Relaxed structures from a DFT study of Ni on Si's site at the C core of the Lomer edge dislocation in SiC (F-43m)

They can include metastable forms and reference structures, such as a clean host or a free molecule. Learned potentials proposed many of the starting structures, and made any amorphous part.

The defect in the dipole's cell (C280NiSi279, charge -1, net moment 3 μB), relaxed in r2SCAN:
560
Lattice="15.3561 -15.482 -1.5404 15.3562 15.482 1.5401 0 0 12.3218" pbc="T T T"
C 23.544 -3.762 -0.058
Si 15.319 -13.817 0
C 16.974 -12.723 0
C 13.924 -12.647 0
Si 15.75 -9.396 0
Si 18.83 -9.442 0
Si 12.738 -9.322 0
Si 9.729 -9.211 0
C 20.431 -8.356 0
C 14.277 -8.265 0
C 17.315 -8.305 0
C 8.187 -8.197 0
C 11.27 -8.209 0
Si 6.649 -5.164 0
Si 9.726 -5.164 0
Si 12.734 -5.073 0
Si 15.732 -4.989 0
Si 18.825 -4.946 0.001
Si 21.978 -4.879 0
Si 25.11 -4.879 0
C 8.187 -4.178 0
C 5.179 -4.06 0
C 11.196 -4.06 0
C 14.162 -3.907 0
C 17.211 -3.861 0.001
C 20.336 -3.793 0.002
C 26.751 -3.793 0.002
Si 7.038 -1.041 0
Si 9.337 -1.041 0
Si 4.18 -0.677 0.001
Si 12.195 -0.677 0
Si 1.13 -0.581 0.001
Si 15.245 -0.582 0.001
Si 18.348 -0.512 0.002
Si 28.739 -0.512 0.002
Si 21.531 -0.365 0.011
Si 25.557 -0.365 0.011
C 15.077 -14.902 1.541
Si 14.078 -11.563 1.541
Si 17.126 -11.63 1.541
C 18.762 -10.561 1.541
C 15.667 -10.488 1.541
C 12.678 -10.375 1.541
Si 8.187 -7.186 1.54
Si 11.272 -7.189 1.541
Si 14.288 -7.197 1.541
Si 17.328 -7.192 1.541
Si 20.439 -7.202 1.541
Si 23.544 -7.206 1.541
C 6.641 -6.178 1.541
C 9.734 -6.178 1.541
C 12.777 -6.12 1.541
C 15.787 -6.083 1.541
C 18.867 -6.076 1.541
C 21.986 -6.044 1.541
Si 8.187 -3.176 1.541
Si 5.252 -3.018 1.541
Si 11.123 -3.018 1.541
Si 14.035 -2.822 1.541
Si 17.085 -2.757 1.541
Si 20.244 -2.655 1.541
Si 26.844 -2.655 1.54
Ni 23.544 -2.5 1.541
C 9.602 -2.05 1.541
C 6.773 -2.05 1.541
C 3.934 -1.759 1.541
C 12.44 -1.759 1.541
C 15.453 -1.669 1.541
C 18.53 -1.607 1.541
C 28.557 -1.607 1.54
C 21.645 -1.422 1.541
C 25.442 -1.422 1.541
Si 6.237 1.436 1.541
Si 10.138 1.435 1.541
Si 3.051 1.599 1.541
Si 13.324 1.599 1.541
Si 16.412 1.664 1.541
Si 19.43 1.762 1.541
Si 27.657 1.762 1.54
Si 22.255 2.078 1.541
Si 24.832 2.078 1.54
C 8.187 2.408 1.541
C 4.782 2.655 1.541
C 11.592 2.655 1.541
C 14.757 2.759 1.541
C 17.807 2.835 1.541
C 20.7 3.047 1.541
C 26.388 3.047 1.54
C 23.544 3.319 1.54
Si 6.623 5.946 1.54
Si 9.752 5.946 1.541
Si 12.901 6.04 1.541
Si 15.981 6.086 1.541
Si 18.993 6.16 1.54
Si 22.002 6.271 1.54
C 8.188 7.107 1.54
C 11.3 7.126 1.54
C 14.416 7.177 1.541
C 17.454 7.216 1.54
C 20.461 7.273 1.541
Si 18.997 10.409 1.54
Si 12.906 10.535 1.541
Si 15.999 10.493 1.541
C 14.52 11.621 1.541
C 17.569 11.575 1.541
Si 15.317 -13.818 3.081
C 16.972 -12.723 3.081
C 13.923 -12.647 3.084
Si 15.75 -9.396 3.081
Si 18.83 -9.442 3.081
Si 12.738 -9.321 3.081
Si 9.729 -9.211 3.081
C 20.431 -8.356 3.081
C 14.277 -8.265 3.081
C 17.315 -8.305 3.081
C 8.187 -8.197 3.081
C 11.27 -8.209 3.081
Si 6.649 -5.164 3.081
Si 9.726 -5.164 3.081
Si 12.734 -5.073 3.081
Si 15.732 -4.989 3.081
Si 18.825 -4.946 3.08
Si 21.978 -4.879 3.081
Si 25.11 -4.879 3.081
C 8.187 -4.178 3.081
C 5.179 -4.06 3.081
C 11.196 -4.06 3.081
C 14.162 -3.907 3.081
C 17.211 -3.861 3.08
C 20.336 -3.793 3.079
C 23.544 -3.762 3.14
C 26.751 -3.793 3.079
Si 7.038 -1.041 3.081
Si 9.337 -1.041 3.081
Si 4.18 -0.677 3.081
Si 12.195 -0.677 3.081
Si 1.13 -0.581 3.081
Si 15.245 -0.581 3.081
Si 18.348 -0.512 3.079
Si 28.74 -0.512 3.079
Si 21.531 -0.365 3.07
Si 25.557 -0.365 3.07
C 5.9 0.376 3.081
C 10.475 0.376 3.081
C 2.804 0.516 3.081
C 13.571 0.516 3.081
C 16.654 0.58 3.081
C 19.739 0.69 3.088
C 27.348 0.69 3.088
C 22.722 1.065 3.081
C 24.365 1.065 3.081
Si 8.187 3.578 3.081
Si 4.909 3.762 3.081
Si 11.466 3.762 3.081
Si 14.605 3.851 3.081
Si 17.654 3.919 3.081
Si 20.609 4.096 3.081
Si 26.479 4.096 3.081
Si 23.544 4.282 3.081
C 6.597 4.781 3.081
C 9.778 4.781 3.081
C 12.969 4.921 3.081
C 16.064 4.994 3.081
C 19.053 5.107 3.081
C 22.013 5.267 3.081
C 25.074 5.267 3.081
Si 11.292 8.279 3.081
Si 14.403 8.29 3.081
Si 17.443 8.285 3.081
Si 20.459 8.293 3.081
C 9.745 9.438 3.081
C 12.864 9.405 3.081
C 15.944 9.398 3.081
C 18.954 9.362 3.081
Si 14.646 12.725 3.081
Si 17.695 12.66 3.081
C 16.279 13.813 3.081
C 15.069 -14.905 4.621
Si 14.077 -11.563 4.622
Si 17.125 -11.631 4.621
C 18.761 -10.562 4.621
C 15.667 -10.488 4.622
C 12.678 -10.375 4.622
Si 8.187 -7.185 4.621
Si 11.272 -7.189 4.621
Si 14.288 -7.197 4.621
Si 17.327 -7.192 4.621
Si 20.436 -7.206 4.623
Si 23.544 -7.209 4.622
C 6.641 -6.178 4.621
C 9.734 -6.178 4.621
C 12.777 -6.12 4.621
C 15.787 -6.083 4.621
C 18.866 -6.077 4.621
C 21.982 -6.049 4.626
Si 8.187 -3.176 4.621
Si 5.251 -3.018 4.621
Si 11.124 -3.018 4.621
Si 14.041 -2.822 4.621
Si 17.097 -2.758 4.619
Si 20.26 -2.668 4.615
Si 26.827 -2.668 4.615
Si 23.544 -2.546 4.592
C 9.603 -2.05 4.621
C 6.772 -2.05 4.621
C 3.931 -1.759 4.621
C 12.444 -1.759 4.621
C 15.462 -1.67 4.621
C 18.556 -1.61 4.62
C 28.532 -1.61 4.62
C 21.766 -1.479 4.617
C 25.322 -1.479 4.617
Si 6.236 1.435 4.621
Si 10.139 1.435 4.621
Si 3.05 1.599 4.621
Si 13.325 1.598 4.621
Si 16.414 1.664 4.621
Si 19.431 1.762 4.622
Si 27.657 1.763 4.622
Si 22.254 2.08 4.618
Si 24.833 2.08 4.618
C 8.187 2.408 4.621
C 4.782 2.655 4.621
C 11.593 2.655 4.621
C 14.759 2.758 4.622
C 17.808 2.835 4.624
C 20.7 3.048 4.622
C 26.387 3.048 4.622
C 23.544 3.319 4.621
Si 6.623 5.946 4.621
Si 9.752 5.946 4.621
Si 12.901 6.04 4.621
Si 15.981 6.086 4.621
Si 18.993 6.161 4.621
Si 22.002 6.271 4.621
C 8.188 7.107 4.622
C 11.3 7.126 4.621
C 14.416 7.177 4.621
C 17.454 7.217 4.621
C 20.461 7.273 4.621
Si 18.997 10.409 4.621
Si 12.906 10.535 4.62
Si 15.999 10.493 4.621
C 14.52 11.621 4.621
C 17.569 11.575 4.621
Si 15.314 -13.82 6.161
C 13.918 -12.651 6.161
C 16.97 -12.725 6.161
Si 15.75 -9.396 6.161
Si 18.829 -9.443 6.162
Si 12.738 -9.321 6.161
Si 9.729 -9.21 6.161
C 20.43 -8.358 6.163
C 14.277 -8.265 6.161
C 17.315 -8.304 6.161
C 8.187 -8.196 6.161
C 11.27 -8.209 6.161
Si 6.649 -5.163 6.161
Si 9.726 -5.163 6.161
Si 12.735 -5.073 6.161
Si 15.733 -4.989 6.161
Si 18.824 -4.948 6.16
Si 21.97 -4.881 6.158
Si 25.118 -4.881 6.158
C 8.187 -4.178 6.161
C 5.178 -4.06 6.161
C 11.197 -4.06 6.161
C 14.164 -3.907 6.161
C 17.215 -3.86 6.161
C 20.34 -3.792 6.16
C 26.748 -3.792 6.16
C 23.544 -3.693 6.164
Si 7.038 -1.04 6.161
Si 9.337 -1.041 6.161
Si 4.177 -0.678 6.161
Si 12.198 -0.678 6.161
Si 1.125 -0.583 6.161
Si 15.25 -0.583 6.161
Si 18.357 -0.516 6.16
Si 28.731 -0.516 6.16
Si 21.553 -0.371 6.156
Si 25.535 -0.371 6.156
C 5.898 0.376 6.161
C 10.477 0.376 6.161
C 2.8 0.515 6.161
C 13.574 0.515 6.161
C 16.662 0.577 6.161
C 19.758 0.675 6.161
C 27.33 0.676 6.161
C 22.725 1.066 6.161
C 24.363 1.066 6.161
Si 8.187 3.577 6.162
Si 4.909 3.761 6.162
Si 11.466 3.761 6.162
Si 14.606 3.851 6.162
Si 17.655 3.919 6.162
Si 20.609 4.097 6.161
Si 26.478 4.097 6.161
Si 23.544 4.282 6.161
C 6.597 4.781 6.162
C 9.778 4.781 6.162
C 12.97 4.92 6.162
C 16.064 4.994 6.162
C 19.053 5.107 6.162
C 22.014 5.268 6.162
C 25.074 5.268 6.162
Si 11.295 8.275 6.163
Si 14.404 8.29 6.161
Si 17.443 8.285 6.161
Si 20.459 8.293 6.161
C 9.75 9.433 6.166
C 12.865 9.405 6.161
C 15.944 9.399 6.162
C 18.954 9.362 6.161
Si 14.634 12.724 6.16
Si 17.69 12.66 6.161
C 16.269 13.812 6.161
C 15.069 -14.905 7.702
Si 14.076 -11.563 7.7
Si 17.125 -11.632 7.701
C 18.76 -10.563 7.701
C 15.667 -10.488 7.701
C 12.678 -10.375 7.701
Si 8.187 -7.185 7.702
Si 11.273 -7.189 7.702
Si 14.288 -7.197 7.702
Si 17.328 -7.192 7.701
Si 20.437 -7.205 7.701
Si 23.544 -7.208 7.701
C 6.641 -6.178 7.702
C 9.734 -6.177 7.702
C 12.777 -6.119 7.702
C 15.788 -6.083 7.702
C 18.868 -6.076 7.701
C 21.988 -6.039 7.701
Si 8.187 -3.176 7.702
Si 5.25 -3.018 7.702
Si 11.125 -3.018 7.701
Si 14.042 -2.822 7.702
Si 17.099 -2.759 7.701
Si 20.26 -2.669 7.701
Si 26.828 -2.669 7.701
Si 23.544 -2.542 7.701
C 9.603 -2.05 7.702
C 6.771 -2.05 7.702
C 3.93 -1.759 7.702
C 12.445 -1.759 7.702
C 15.464 -1.67 7.701
C 18.559 -1.611 7.701
C 28.529 -1.611 7.701
C 21.771 -1.481 7.701
C 25.317 -1.481 7.701
Si 6.235 1.435 7.701
Si 10.14 1.435 7.702
Si 3.048 1.598 7.702
Si 13.327 1.598 7.701
Si 16.417 1.662 7.701
Si 19.438 1.756 7.701
Si 27.649 1.756 7.701
Si 22.255 2.08 7.701
Si 24.833 2.08 7.701
C 8.187 2.407 7.701
C 4.781 2.654 7.701
C 11.594 2.654 7.701
C 14.761 2.757 7.701
C 17.813 2.831 7.701
C 20.701 3.047 7.701
C 26.386 3.047 7.701
C 23.544 3.319 7.701
Si 6.622 5.944 7.702
Si 9.753 5.944 7.702
Si 12.902 6.038 7.702
Si 15.981 6.086 7.702
Si 18.993 6.161 7.702
Si 22.003 6.272 7.702
C 8.188 7.106 7.703
C 11.301 7.124 7.703
C 14.416 7.177 7.702
C 17.454 7.217 7.702
C 20.461 7.273 7.702
Si 18.996 10.409 7.702
Si 12.907 10.534 7.7
Si 15.998 10.493 7.701
C 14.516 11.622 7.701
C 17.567 11.575 7.701
Si 15.317 -13.818 9.241
C 16.972 -12.724 9.241
C 13.922 -12.647 9.239
Si 15.75 -9.396 9.241
Si 18.829 -9.443 9.241
Si 12.738 -9.321 9.241
Si 9.729 -9.211 9.242
C 20.43 -8.358 9.24
C 14.277 -8.265 9.241
C 17.314 -8.305 9.241
C 8.187 -8.197 9.242
C 11.27 -8.209 9.242
Si 6.649 -5.163 9.242
Si 9.726 -5.163 9.242
Si 12.735 -5.073 9.242
Si 15.733 -4.989 9.242
Si 18.824 -4.948 9.243
Si 21.97 -4.881 9.245
Si 25.118 -4.881 9.245
C 8.187 -4.178 9.242
C 5.178 -4.06 9.242
C 11.197 -4.06 9.242
C 14.164 -3.907 9.242
C 17.215 -3.86 9.242
C 20.34 -3.792 9.243
C 26.748 -3.792 9.243
C 23.544 -3.693 9.238
Si 7.038 -1.04 9.242
Si 9.337 -1.041 9.242
Si 4.177 -0.678 9.242
Si 12.198 -0.678 9.242
Si 1.125 -0.583 9.242
Si 15.25 -0.583 9.242
Si 18.357 -0.516 9.243
Si 28.731 -0.516 9.243
Si 21.553 -0.371 9.247
Si 25.535 -0.371 9.247
C 5.898 0.376 9.242
C 10.477 0.376 9.242
C 2.8 0.515 9.242
C 13.574 0.515 9.242
C 16.662 0.577 9.242
C 19.758 0.675 9.242
C 27.33 0.676 9.242
C 22.724 1.066 9.242
C 24.363 1.066 9.242
Si 8.187 3.576 9.242
Si 4.908 3.761 9.242
Si 11.467 3.76 9.242
Si 14.606 3.85 9.241
Si 17.655 3.919 9.241
Si 20.609 4.097 9.242
Si 26.478 4.097 9.242
Si 23.544 4.282 9.242
C 6.596 4.78 9.242
C 9.778 4.779 9.242
C 12.971 4.919 9.242
C 16.065 4.994 9.241
C 19.053 5.107 9.241
C 22.014 5.268 9.241
C 25.074 5.268 9.241
Si 11.294 8.277 9.242
Si 14.403 8.29 9.242
Si 17.443 8.285 9.242
Si 20.458 8.293 9.242
C 9.743 9.443 9.242
C 12.863 9.406 9.242
C 15.943 9.399 9.242
C 18.954 9.363 9.242
Si 14.633 12.723 9.242
Si 17.689 12.66 9.242
C 16.267 13.812 9.242
C 15.077 -14.902 10.782
Si 14.077 -11.563 10.781
Si 17.126 -11.631 10.782
C 18.761 -10.561 10.782
C 15.667 -10.488 10.781
C 12.678 -10.375 10.782
Si 8.187 -7.186 10.782
Si 11.272 -7.189 10.782
Si 14.288 -7.197 10.782
Si 17.327 -7.192 10.782
Si 20.436 -7.207 10.78
Si 23.544 -7.209 10.781
C 6.641 -6.178 10.782
C 9.734 -6.178 10.782
C 12.777 -6.12 10.782
C 15.787 -6.083 10.782
C 18.866 -6.077 10.782
C 21.982 -6.049 10.777
Si 8.187 -3.176 10.782
Si 5.251 -3.018 10.782
Si 11.124 -3.018 10.782
Si 14.041 -2.822 10.782
Si 17.097 -2.758 10.783
Si 20.26 -2.668 10.788
Si 26.827 -2.668 10.788
Si 23.544 -2.547 10.811
C 9.603 -2.05 10.782
C 6.772 -2.05 10.782
C 3.931 -1.759 10.782
C 12.444 -1.759 10.782
C 15.462 -1.67 10.782
C 18.556 -1.61 10.783
C 28.531 -1.61 10.783
C 21.766 -1.479 10.786
C 25.322 -1.479 10.786
Si 6.236 1.435 10.782
Si 10.139 1.435 10.782
Si 3.05 1.598 10.782
Si 13.325 1.598 10.782
Si 16.414 1.664 10.782
Si 19.431 1.762 10.781
Si 27.657 1.762 10.781
Si 22.254 2.08 10.785
Si 24.833 2.079 10.785
C 8.187 2.407 10.782
C 4.782 2.654 10.782
C 11.593 2.654 10.782
C 14.759 2.758 10.782
C 17.809 2.835 10.779
C 20.7 3.048 10.781
C 26.387 3.048 10.781
C 23.544 3.319 10.781
Si 6.622 5.944 10.781
Si 9.752 5.944 10.781
Si 12.902 6.038 10.781
Si 15.982 6.085 10.781
Si 18.993 6.161 10.782
Si 22.002 6.271 10.782
C 8.188 7.106 10.781
C 11.301 7.124 10.78
C 14.417 7.177 10.782
C 17.454 7.217 10.782
C 20.461 7.273 10.782
Si 18.996 10.409 10.782
Si 12.907 10.534 10.783
Si 15.998 10.493 10.782
C 14.516 11.622 10.782
C 17.567 11.575 10.782
C 5.9 0.376 12.322
C 10.475 0.376 12.322
C 2.804 0.516 12.322
C 13.571 0.516 12.322
C 16.654 0.58 12.322
C 19.739 0.69 12.315
C 27.348 0.69 12.315
C 22.722 1.065 12.322
C 24.365 1.065 12.322
Si 8.187 3.577 12.322
Si 4.909 3.761 12.322
Si 11.466 3.761 12.322
Si 14.605 3.851 12.322
Si 17.654 3.919 12.322
Si 20.609 4.096 12.322
Si 26.479 4.096 12.322
Si 23.544 4.282 12.322
C 6.597 4.781 12.322
C 9.778 4.781 12.322
C 12.969 4.92 12.322
C 16.064 4.994 12.322
C 19.053 5.107 12.322
C 22.013 5.267 12.322
C 25.074 5.267 12.322
Si 11.295 8.275 12.32
Si 14.404 8.289 12.322
Si 17.443 8.285 12.322
Si 20.459 8.293 12.322
C 9.75 9.433 12.317
C 12.865 9.405 12.322
C 15.944 9.398 12.322
C 18.954 9.362 12.322
Si 14.634 12.724 12.324
Si 17.69 12.66 12.323
C 16.269 13.812 12.323
